Calculations on Nb3P (P4_2/n, tetragonal) with rev-vdW-DF2 yield an energy of a I-4 polymorph relative to this structure of 0.026 eV atom⁻¹.